Computed values

| Crystal | Space group | Functional | Remark | Result |
|---|---|---|---|---|
| N5 Sc1 Ti4 | I4/m, no. 87 | DFT-r2SCAN | 100% if the elements aren't told apart | share of the equilibrium shape on its main form of face 66 % |
| Hg1 Pm4 Se3 | I4/mmm, no. 139 | DFT-r2SCAN | 100% if the elements aren't told apart | share of the equilibrium shape on its main form of face 67 % |
| S2 Sc3 Si1 | Immm, no. 71 | r²SCAN+rVV10 | 93% if the elements aren't told apart | share of the equilibrium shape on its main form of face 60 % |
| Ru4 Si1 Ti3 | P4/mmm, no. 123 | DFT-r2SCAN | 54% if the elements aren't told apart | share of the equilibrium shape on its main form of face 31.7 % |
| HfTa4Mo5 | P4/mmm | DFT-r2SCAN | 55% if the elements aren't told apart | share of the equilibrium shape on its main form of face 35 % |
| Co4 Mn1 Si2 V1 | R-3m, no. 166 | DFT-r2SCAN | 74% if the elements aren't told apart | share of the equilibrium shape on its main form of face 37 % |
| Hf1 N5 Zr4 | I4/m, no. 87 | DFT-r2SCAN | 100% if the elements aren't told apart | share of the equilibrium shape on its main form of face 67 % |
| Ge1 Nd5 S4 | I4/m, no. 87 | r²SCAN+rVV10 | 93% if the elements aren't told apart | share of the equilibrium shape on its main form of face 59 % |
| Be3 Co4 V1 | P4/mmm, no. 123 | DFT-r2SCAN | 59% if the elements aren't told apart | share of the equilibrium shape on its main form of face 38 % |
| Hf4 Ir3 Mo1 | I4/mmm, no. 139 | DFT-r2SCAN | 62% if the elements aren't told apart | share of the equilibrium shape on its main form of face 34 % |
| Y5P4S | I4/mmm | r²SCAN+rVV10 | 100% if the elements aren't told apart | share of the equilibrium shape on its main form of face 68 % |
| Al1 Zn3 Zr2 | R-3m, no. 166 | r²SCAN+rVV10 | 60% if the elements aren't told apart | share of the equilibrium shape on its main form of face 33 % |
| Sb1 Sc6 Se5 | C2/m, no. 12 | r²SCAN+rVV10 | 100% if the elements aren't told apart | share of the equilibrium shape on its main form of face 65 % |
| As1 Sb2 Se1 | Cm, no. 8 | r²SCAN+D4 | - | share of the equilibrium shape on its main form of face 23 %; sphericity of the equilibrium shape 0.90 |
| Pd4AuIn | C2/m | r²SCAN+rVV10 | 62% if the elements aren't told apart | share of the equilibrium shape on its main form of face 35 % |
| Co3 Fe2 Mn1 | P4/mmm, no. 123 | DFT-r2SCAN | 37% if the elements aren't told apart | share of the equilibrium shape on its main form of face 22 % |
| Ni2 Pt3 | P-1, no. 2 | DFT-r2SCAN | 72% if the elements aren't told apart | share of the equilibrium shape on its main form of face 20.1 % |
| Hf3 Li1 N4 | I4/mmm, no. 139 | r²SCAN+rVV10 | 97% if the elements aren't told apart | share of the equilibrium shape on its main form of face 67 % |
| N6 Ti1 Zr5 | C2/m, no. 12 | DFT-r2SCAN | 100% if the elements aren't told apart | share of the equilibrium shape on its main form of face 67 % |
| Fe5 Ge1 | P-3m1, no. 164 | DFT-r2SCAN | 43% if the elements aren't told apart | share of the equilibrium shape on its main form of face 27 % |
| ZnBe2Te3 | Cc | r²SCAN+rVV10 | - | share of the equilibrium shape on its main form of face 33 %; sphericity of the equilibrium shape 0.905 |
| Cu2 Hg1 S1 Se3 Sn1 | Cm, no. 8 | r²SCAN+rVV10 | 36% if the elements aren't told apart | share of the equilibrium shape on its main form of face 21 % |
| Co3 Mn2 Si1 | P-3m1, no. 164 | DFT-r2SCAN | 46% if the elements aren't told apart | share of the equilibrium shape on its main form of face 29 % |
| TiWRe | Cmcm | r²SCAN+rVV10 | 58% if the elements aren't told apart | share of the equilibrium shape on its main form of face 37 % |
| Al3 Fe8 | R-3m, no. 166 | DFT-r2SCAN | 54% if the elements aren't told apart | share of the equilibrium shape on its main form of face 28 % |
| Nb8W | I4/mmm | DFT-r2SCAN | 64% if the elements aren't told apart | share of the equilibrium shape on its main form of face 36.5 % |
| N3 Sc2 Ti1 | C2/m, no. 12 | DFT-r2SCAN | 100% if the elements aren't told apart | share of the equilibrium shape on its main form of face 67 % |
| Ca3 Ge4 La3 | Amm2, no. 38 | DFT-r2SCAN | 40% if the elements aren't told apart | share of the equilibrium shape on its main form of face 22 % |
| Ag5 Mg5 Sr2 | Pmmm, no. 47 | r²SCAN+rVV10 | 39% if the elements aren't told apart | share of the equilibrium shape on its main form of face 27 % |
| In3 Mg5 | Fmmm, no. 69 | r²SCAN+rVV10 | 87% if the elements aren't told apart | share of the equilibrium shape on its main form of face 43 % |
| Co1 Fe6 Si1 | P4/mmm, no. 123 | r²SCAN+rVV10 | 36% if the elements aren't told apart | share of the equilibrium shape on its main form of face 20 % |
| double perovskite Ca2FeReO6 | - | DFT-r2SCAN | 37% if the elements aren't told apart | share of the equilibrium shape on its main form of face 21 % |